First-principles data

Within MACE-MPA-0+D3(BJ) (machine-learned potential), K4NiPdS4 (No. 12) (-1.2% equibiaxial strain in (001)) is found to have a cell volume per atom of 22.5 A^3/atom. AgCuS6 (No. 12) was studied in r2SCAN+rVV10, where its cell length a equals 14.13 Å, its b lattice parameter equals 3.585 Å, its lattice constant c equals 6.656 Å, its D_calc equals 3.613 g/cm³, its mean nearest-neighbour (NN) spacing equals 2.118 Å and its β (conventional cell) equals 97.19 deg.